Computed values

| Crystal | System | Functional | Remark | Result |
|---|---|---|---|---|
| bare tetragonal SrTiO3(001), SrO-ended | ordered monolayer of the amine C12H27N (R-NH2 → RNH2*, R = dodecyl), 3-molecule cell, 4.95 molecules/nm² | BEEF-vdW on rev-vdW-DF2 geometries | not checked against measurements | reaction energy per molecule relative to the uncoated surface and gas-phase molecules (negative = favorable) -1.29 eV |
| bare hexagonal La2O3(0001) | ordered monolayer of the thiol C18H38S (R-SH → RS* + H*, R = octadecyl, H* on a surface anion), 4.99 molecules per nm², 2 per cell | optB88-vdW on rev-vdW-DF2 geometries | not checked against measurements; includes a rearrangement of the surface | reaction energy per molecule relative to the uncoated surface and gas-phase molecules (negative = favorable) -2.58 eV |
| Si(111), with one OH on each top Si atom | ordered monolayer of the silanetriol C10H7F17O3Si (O-H* + R-Si(OH)3 → O-Si(OH)2R* + H2O, R = 1H,1H,2H,2H-perfluorodecyl), 2.23 molecules per nm², 2 per cell | rev-vdW-DF2 | not checked against measurements; the silanes aren't cross-linked | reaction energy per molecule relative to the uncoated surface and gas-phase molecules (negative = favorable) -1.68 eV; monolayer formation energy per unit area from the uncoated surface and the gas (negative if favourable) -3.8 eV/nm² |
| clean Rh(111) | ordered monolayer of the thiol C12H23F3S (R-SH → RS* + ½ H2, R = 12,12,12-trifluorododecyl), 1-molecule cell, 3.22 molecules/nm² | r²SCAN+rVV10 on rev-vdW-DF2 geometries | not checked against measurements | reaction energy per molecule relative to the uncoated surface and gas-phase molecules (negative = favorable) -3.27 eV; bare-substrate work function 5.26 eV |
| clean Ag(111) | ordered monolayer of the amine C8H19N (R-NH2 → RNH2*, R = octyl), 2-molecule cell, 5.56 molecules/nm² | optB88-vdW on rev-vdW-DF2 geometries | not checked against measurements; not every molecule is bonded to the surface | reaction energy per molecule relative to the uncoated surface and gas-phase molecules (negative = favorable) -1.46 eV |
| bare SnO2(110) in the rutile structure | ordered monolayer of the thiol C11H25NS (R-SH → RS* + H*, R = 11-aminoundecyl, H* on a surface anion), 2-molecule cell, 4.66 molecules/nm² | rev-vdW-DF2 | not checked against measurements; sensitive to the slab's thickness | reaction energy per molecule relative to the uncoated surface and gas-phase molecules (negative = favorable) -2.16 eV; monolayer formation energy per unit area from the uncoated surface and the gas (negative if favourable) -10.1 eV/nm² |
| bare AlN(10-10) | ordered monolayer of the phosphonic acid C4H11O3P (R-PO(OH)2 → RPO3H* + H*, R = butyl, H* on a surface anion), 2.59 molecules per nm², 2 per cell | r²SCAN+rVV10 on rev-vdW-DF2 geometries | not checked against measurements; protons moved, so the layer isn't quite the equation's product | reaction energy per molecule relative to the uncoated surface and gas-phase molecules (negative = favorable) -7.15 eV |
| bare Ni(111) | ordered monolayer of the alcohol C4H10O (R-OH → RO* + ½ H2, R = butyl), 5.5 molecules per nm², 2 per cell | r²SCAN+rVV10 on rev-vdW-DF2 geometries | not checked against measurements | reaction energy per molecule relative to the uncoated surface and gas-phase molecules (negative = favorable) -1.06 eV; bare-substrate work function 5.02 eV |
| clean Re(0001) | ordered monolayer of the carboxylic acid C5H10O2 (R-COOH → RCOO* + ½ H2, R = butyl), 2-molecule cell, 4.36 molecules/nm² | rev-vdW-DF2 | not checked against measurements | reaction energy per molecule relative to the uncoated surface and gas-phase molecules (negative = favorable) -1.80 eV; monolayer formation energy per unit area from the uncoated surface and the gas (negative if favourable) -7.8 eV/nm²; bare-substrate work function 5.28 eV |
| pristine (100) face of TiC | ordered monolayer of the amine C8H19N (R-NH2 → RNH2*, R = octyl), 1-molecule cell, 3.57 molecules/nm² | optB88-vdW on rev-vdW-DF2 geometries | not checked against measurements | reaction energy per molecule relative to the uncoated surface and gas-phase molecules (negative = favorable) -1.77 eV |
| bare TiN(100) | ordered monolayer of the alcohol C12H26O (R-OH → RO* + ½ H2, R = dodecyl), 3.2 molecules per nm², 2 per cell | r²SCAN+rVV10 on rev-vdW-DF2 geometries | not checked against measurements | reaction energy per molecule relative to the uncoated surface and gas-phase molecules (negative = favorable) -2.46 eV; bare-substrate work function 2.79 eV |
| clean Ti(0001) | ordered monolayer of the thiol C4H10S (R-SH → RS* + ½ H2, R = butyl), 2-molecule cell, 5.39 molecules/nm² | rev-vdW-DF2 | not checked against measurements; r2SCAN+rVV10's magnetism here may be an artefact; without spin, though the layer may be magnetic | reaction energy per molecule relative to the uncoated surface and gas-phase molecules (negative = favorable) -3.06 eV; monolayer formation energy per unit area from the uncoated surface and the gas (negative if favourable) -16.5 eV/nm² |
| bare TiO2(110) in the rutile structure | ordered monolayer of the sulfonic acid C18H38O3S (R-SO3H → RSO3* + H*, R = octadecyl, H* on a surface anion), 2-molecule cell, 3.49 molecules/nm² | BEEF-vdW on rev-vdW-DF2 geometries | not checked against measurements; sensitive to the slab's thickness | reaction energy per molecule relative to the uncoated surface and gas-phase molecules (negative = favorable) -2.66 eV |
| clean Mo(110) | ordered monolayer of the carboxylic acid C8H8O2 (R-COOH → RCOO* + ½ H2, R = benzyl), 1-molecule cell, 3.58 molecules/nm² | rev-vdW-DF2 | not checked against measurements; a carboxylate has bent over, and binds through its carbon too | reaction energy per molecule relative to the uncoated surface and gas-phase molecules (negative = favorable) -2.70 eV; monolayer formation energy per unit area from the uncoated surface and the gas (negative if favourable) -9.7 eV/nm² |
| pristine (110) face of RuAl | ordered monolayer of the alkyne C10H18 (R-C≡CH → RCC* + ½ H2, R = octyl), 2-molecule cell, 3.19 molecules/nm² | r²SCAN+rVV10 on rev-vdW-DF2 geometries | not checked against measurements; r2SCAN+rVV10's magnetism here may be an artefact | reaction energy per molecule relative to the uncoated surface and gas-phase molecules (negative = favorable) -2.85 eV; bare-substrate work function 4.82 eV |
| clean Pt(111) | ordered monolayer of the sulfonic acid C12H26O3S (R-SO3H → RSO3* + ½ H2, R = dodecyl), 2-molecule cell, 4.28 molecules/nm² | BEEF-vdW on rev-vdW-DF2 geometries | not checked against measurements; includes a rearrangement of the surface | reaction energy per molecule relative to the uncoated surface and gas-phase molecules (negative = favorable) -0.73 eV |
| hexagonal 4H-SiC(0001) with one OH per top-layer Si | ordered monolayer of the aminosilane C16H21NSi (O-H* + R-SiMe2(NMe2) → O-SiMe2R* + HNMe2, R = biphenyl-4-yl), 2-molecule cell, 3.05 molecules/nm² | optB88-vdW on rev-vdW-DF2 geometries | not checked against measurements; on the hexagonally stacked one of this polytype's two terraces | reaction energy per molecule relative to the uncoated surface and gas-phase molecules (negative = favorable) -0.70 eV |
| clean Cu(100) | ordered monolayer of the sulfonic acid C6H6O3S (R-SO3H → RSO3* + ½ H2, R = phenyl), 2-molecule cell, 4.51 molecules/nm² | BEEF-vdW on rev-vdW-DF2 geometries | not checked against measurements | reaction energy per molecule relative to the uncoated surface and gas-phase molecules (negative = favorable) -1.21 eV; bare-substrate work function 4.73 eV |
| pristine (100) face of MgO | ordered monolayer of the thiol C12H26S (R-SH → RS* + H*, R = dodecyl, H* on a surface anion), 1-molecule cell, 3.79 molecules/nm² | optB88-vdW on rev-vdW-DF2 geometries | not checked against measurements; protons moved, so the layer isn't quite the equation's product | reaction energy per molecule relative to the uncoated surface and gas-phase molecules (negative = favorable) -1.89 eV |
| bare Ta(110) | ordered monolayer of the phosphonic acid C6H7O3P (R-PO(OH)2 → RPO3H* + ½ H2, R = phenyl), 3.72 molecules per nm², 2 per cell | rev-vdW-DF2 | not checked against measurements; a ring has leant over, and binds through its carbons | reaction energy per molecule relative to the uncoated surface and gas-phase molecules (negative = favorable) -4.05 eV; monolayer formation energy per unit area from the uncoated surface and the gas (negative if favourable) -15.1 eV/nm² |
| clean Nb(110) | ordered monolayer of the thiol C4H10S (R-SH → RS* + ½ H2, R = butyl), 2-molecule cell, 5.21 molecules/nm² | BEEF-vdW on rev-vdW-DF2 geometries | not checked against measurements | reaction energy per molecule relative to the uncoated surface and gas-phase molecules (negative = favorable) -2.39 eV; bare-substrate work function 4.69 eV |
| bare Ru(10-10) | ordered monolayer of the thiol C4H10S (R-SH → RS* + ½ H2, R = butyl), 4.36 molecules per nm², 1 per cell | rev-vdW-DF2 | not checked against measurements | reaction energy per molecule relative to the uncoated surface and gas-phase molecules (negative = favorable) -2.67 eV; monolayer formation energy per unit area from the uncoated surface and the gas (negative if favourable) -11.6 eV/nm²; bare-substrate work function 5.10 eV |
| pristine (110) face of NiAl | ordered monolayer of the thiol C12H23F3S (R-SH → RS* + ½ H2, R = 12,12,12-trifluorododecyl), 1-molecule cell, 4.33 molecules/nm² | optB88-vdW on rev-vdW-DF2 geometries | not checked against measurements | reaction energy per molecule relative to the uncoated surface and gas-phase molecules (negative = favorable) -2.47 eV |
| clean tetragonal W2N(001) with the β-Mo2N structure | ordered monolayer of the thiol C12H26S (R-SH → RS* + ½ H2, R = dodecyl), 2-molecule cell, 3.64 molecules/nm² | optB88-vdW on rev-vdW-DF2 geometries | not checked against measurements; the uncoated surface has a lower, rebuilt form | reaction energy per molecule relative to the uncoated surface and gas-phase molecules (negative = favorable) -3.56 eV |